- (2×1)-reconstructed Si(100) surface with each dimer capped by one NH₂ and one H and all NH₂ on the same side of the row, band of the wag of NH2 bonded to Si (mixed with the Si-N stretch of NH2 bonded to Si; 4 modes per cell) at the reacting site before the step N-H* + HfCl4 → N-HfCl3* + HCl, 1.2 nm² cell: rev-vdW-DF2 (remark: not checked against measurements) IR band intensity per simulation cell (electric field along the surface normal) 200 km/mol
- a-SiO₂ with 4.1 surface OH sites per nm², band of the O-H stretch of hydrogen-bonded OH bonded to Si (the lower in wavenumber of 2 such; one mode per cell), 1.5 nm² cell: PBEsol (remark: not checked against measurements; one small patch, and a learned potential made the glass) IR band intensity per simulation cell (electric field along the surface normal) 0.2 km/mol